Computed values

AgInS2 (R3m), (10-11) surface by r²SCAN -> surface energy 0.25 J/m²
Mn4LuC4(100) surface (I4/m) by r²SCAN -> surface energy 1.92 J/m²
Ti5Fe6Ga (Cmmm), (011) surface, no spin by r²SCAN -> surface energy 3.16 J/m²
AlFe7(11-2) surface (C2/m) by r²SCAN -> surface energy 2.50 J/m²
Al6CrTi11N6(0001) surface (P31m) by r²SCAN -> surface energy 2.13 J/m²
Al5Ni3Be4O16(102) surface (P1) by r²SCAN -> surface energy 1.89 J/m²
thallium antimony disulfide(10-17) surface (R-3m) by r2SCAN+rVV10 -> surface energy 0.29 J/m²
CsCu2F6 (I41/amd), (213) surface by r2SCAN+rVV10 -> surface energy 0.67 J/m²